Crystal & Case & Theory & Remark & Ground-state q$_{Bader}$(Mo) [e] & Bader charge of Mo with the core hole (hole charge included) [e] \\
\hline
bare Mo(110) slab & surface Mo atom (bonded to 10 Mo, and to S of the adsorbate; level with the adsorbate-free surface's top heavy atom; one of 2 alike) beside reacted BuSH (split into C4H9S (on Mo) and H (on Mo)), coverage 0.89 × 10¹⁴ cm⁻² & r²SCAN on r²SCAN+rVV10 geometries & other products may be lower & 0.14 & -0.31 \\